Compound  Space group  Theory  Absorption of a small sphere in water (400 to 700 nm) [μm²/μm³]  Absorption of a small sphere in water (700 to 1350 nm) [μm²/μm³]
Ba2SrB18  P4/mmm  r2SCAN meta-GGA  4.9  0.08